Simulation summary

Task: estimate the LDA (VWN) result for the tetragonal titanium hydride(1 0 1) surface (5.1-Å-thick slab).
Answer: density of states within about 0.2 eV of the Fermi level 0.730 states/eV per atom

Task: estimate the r²SCAN result for a (11-20)-cut slab of dicalcium nitride (about 9 Å thick, with barium in place of the outermost calcium).
Answer: work function 2.01 eV

Q: What does r²SCAN give for hexagonal Ni3CuSn2 [P-6m2]?
A: The density of states within about 0.2 eV of the Fermi level is 0.455 states/eV per atom.

Task: estimate the GGA-PBEsol result for the trigonal Pt2Al3(10-10) surface [P-3m1] (14.6-Å-thick slab).
Answer: density of states within about 0.2 eV of the Fermi level 0.232 states/eV per atom

Task: estimate the GGA-PBEsol result for the cubic La3Mg(1 1 1) surface [Pm-3m] (11.6-Å-thick slab).
Answer: mean distance to the nearest neighbour 3.433 Å, distance between the film's outermost nuclei 8.652 Å and shortest distance between two atoms 3.427 Å

Q: What does GGA-PBE give for the trigonal GaAlNAs(11-20) surface [P3m1] (5.3-Å-thick slab)?
A: The calculated band gap is 0.81 eV.

Task: estimate the r²SCAN result for trigonal ZrTa5C6 [P-3m1].
Answer: lattice constant a 3.180 Å and lattice constant c 15.60 Å

Q: What does GGA-PBEsol give for ZrV2N3 [P-3m1]?
A: The density of states within about 0.2 eV of the Fermi level is 0.676 states/eV per atom.

Task: estimate the GGA-PBE result for the tetragonal dicobalt boride(1 0 1) surface [I4/mcm] (6.5-Å-thick slab).
Answer: mean distance to the nearest neighbour 2.047 Å, distance between the film's outermost nuclei 5.242 Å and shortest distance between two atoms 1.983 Å

Q: What does PBE+D3(BJ) give for rock-salt zinc telluride?
A: The density of states within about 0.4 eV of the Fermi level is 0.414 states/eV per atom.

Task: estimate the PET-OMat-S (machine-learned potential) result for the (110) surface of MoGeSi [I4mm] (9.3 Å film).
Answer: surface energy 1.68 J/m²

Task: estimate the r²SCAN result for hexagonal Cs3AgO [P6_3/mmc] (remark: doubtful).
Answer: electron effective mass 0.65 electron masses